Calculated properties

cubic La2O3 (Ia-3, cubic), Al replacing La (Al(La)), Wyckoff 24d, CN = 6 (O), d_avg = 2.45 Å
functional: HSE06
remark: a charge may not be stable; a further charge may be stable
lowest charge state that is stable: -2 e

CdTe, Ru replacing Cd (Ru(Cd))
functional: HSE06
lowest charge state that is stable: -1 e

InN, interstitial Pd atom (Pd(i))
functional: HSE06
remark: a lower state may be missing; a further charge may be stable; this method missed its lab check
lowest charge state that is stable: 0.00 e

YAG (Y3Al5O12), interstitial Cl atom (Cl(i))
functional: r²SCAN with HSE06 band edges
remark: a lower state may be missing; the guest may have taken a host atom's site
lowest charge state that is stable: -1 e